- Ti3Fe4Ga (P4/mmm): HSE06 density of states N(E) averaged over approximately E_F ± 0.2 eV 0.274 states/eV per atom
- monoclinic TiMoSeTe3 (#12), ultrathin sheet, 2L: r2SCAN density of states N(E) averaged over approximately E_F ± 0.2 eV 0.619 states/eV per atom
- FePt5Zn4 (P4/mmm), (110) surface, 4.0 Å film: r2SCAN density of states N(E) averaged over approximately E_F ± 0.2 eV 0.434 states/eV per atom, DOS spin polarization near E_F -21.80 %, maximum site-projected spin moment 3.431 μB
- tetragonal YScAs (#129): LDA density of states N(E) averaged over approximately E_F ± 0.2 eV 0.798 states/eV per atom
- hexagonal CrRu3 (#187): PBEsol density of states N(E) averaged over approximately E_F ± 0.2 eV 0.962 states/eV per atom, mean carrier speed at the Fermi energy 4.425 10⁵ m/s
- cubic AuBi (1 1 0) (#225), film 18.6 angstroms in thickness: HSE06 density of states N(E) averaged over approximately E_F ± 0.2 eV 0.421 states/eV per atom
- Ti6RuFe, (100) film, about 11 Å thick ({110} on the underlying tetragonal axes): HISS density of states N(E) averaged over approximately E_F ± 0.2 eV 0.682 states/eV per atom
- rhombohedral NiAgCu4Al2 (11-20) (#160), film 4.1 angstroms in thickness: HSE06 (remark: doubtful) density of states N(E) averaged over approximately E_F ± 0.2 eV 0.252 states/eV per atom
- tetragonal CaCo2BP (#107): v2-sregTM density of states N(E) averaged over approximately E_F ± 0.2 eV 0.349 states/eV per atom
- orthorhombic TaMoO4 (1 0 0) (#65), film 3.5 angstroms in thickness: PBEsol density of states N(E) averaged over approximately E_F ± 0.2 eV 0.718 states/eV per atom
- Ca4PtAu, thin film exposing the (101) face, ~12 Å thick ({111} of the parent cubic lattice), outermost Ca replaced by Y: r2SCAN density of states N(E) averaged over approximately E_F ± 0.2 eV 0.926 states/eV per atom
- Sc3RhGa2 (P4/mmm), (110) surface, 7.0 Å film: r2SCAN+D3(BJ)-ATM density of states N(E) averaged over approximately E_F ± 0.2 eV 0.879 states/eV per atom
- tetragonal HfZr3Au2 (1 1 0) (#99), film 6.9 angstroms in thickness: LDA density of states N(E) averaged over approximately E_F ± 0.2 eV 1.557 states/eV per atom
- tetragonal Cu2STe (#99), ultrathin sheet, 4L: r2SCAN+D3(BJ) density of states N(E) averaged over approximately E_F ± 0.2 eV 0.646 states/eV per atom
- tetragonal SrAg2GaS4 (#121): r2SCAN+D3(BJ) density of states N(E) averaged over approximately E_F ± 0.2 eV 0.352 states/eV per atom
- Ta2AuAl (P4/mmm), (110) surface, 6.0 Å film: HSE06 density of states N(E) averaged over approximately E_F ± 0.2 eV 0.474 states/eV per atom
- orthorhombic Zr3GaN (1 1 0) (#63), film 9.7 angstroms in thickness: LDA density of states N(E) averaged over approximately E_F ± 0.2 eV 0.889 states/eV per atom
- BaAg2Ge2 (I4/mmm), (100) surface, 6.8 Å film: optPBE-vdW density of states N(E) averaged over approximately E_F ± 0.2 eV 0.455 states/eV per atom
- cubic MgPtPdAl (1 1 0) (#216), film 17.4 angstroms in thickness: r2SCAN+SOC density of states N(E) averaged over approximately E_F ± 0.2 eV 0.390 states/eV per atom
- monoclinic Pd2Au5Ag2 (1 0 0) (#12), film 8.5 angstroms in thickness: HISS density of states N(E) averaged over approximately E_F ± 0.2 eV 0.188 states/eV per atom
- tetragonal RbK2PtO4 (1 0 0) (#119), film 9.5 angstroms in thickness: r2SCAN density of states N(E) averaged over approximately E_F ± 0.2 eV 1.413 states/eV per atom
- V2NAs (P63/mmc), (11-20) surface, 7.6 Å film: LDA density of states N(E) averaged over approximately E_F ± 0.2 eV 0.783 states/eV per atom
- hexagonal Co3Al (#187): PBEsol+SOC density of states N(E) averaged over approximately E_F ± 0.2 eV 0.774 states/eV per atom, maximum site-projected spin moment 1.613 μB, maximum absolute m_orb over all atomic sites 0.058 μB
- MgZrNi2, thin film exposing the (110) face, ~9 Å thick, outermost Mg replaced by Al: PBEsol density of states N(E) averaged over approximately E_F ± 0.2 eV 0.699 states/eV per atom
- WPd3Cu2 (P4/mmm): HSE06 density of states N(E) averaged over approximately E_F ± 0.2 eV 0.430 states/eV per atom
- ReB2-type RuB2 (11-20), film 8.7 angstroms in thickness: PBEsol density of states N(E) averaged over approximately E_F ± 0.2 eV 0.304 states/eV per atom
- Zr3Fe2Cu, (110) film, about 9 Å thick: PBEsol density of states N(E) averaged over approximately E_F ± 0.2 eV 0.856 states/eV per atom
- Zr3PtCu2Al3 (P-62m): PBEsol density of states N(E) averaged over approximately E_F ± 0.2 eV 0.500 states/eV per atom, VRH shear modulus G 77.16 GPa, E_VRH 196.3 GPa, C11 227.9 GPa, C12 84.63 GPa, C13 112.2 GPa
- VIr3 (P63/mmc), (0001) surface, 8.6 Å film: HSE12s density of states N(E) averaged over approximately E_F ± 0.2 eV 0.511 states/eV per atom
- 1T-TaTe2 (#164): LDA (VWN) density of states N(E) averaged over approximately E_F ± 0.2 eV 0.621 states/eV per atom, mean carrier speed at the Fermi energy 4.905 10⁵ m/s
- hexagonal BaAu5 (10-10) (#191), film 12.0 angstroms in thickness: HISS (remark: doubtful) density of states N(E) averaged over approximately E_F ± 0.2 eV 0.293 states/eV per atom
- monoclinic NbMoSe4 (#12), ultrathin sheet, 2L: LDA density of states N(E) averaged over approximately E_F ± 0.2 eV 0.612 states/eV per atom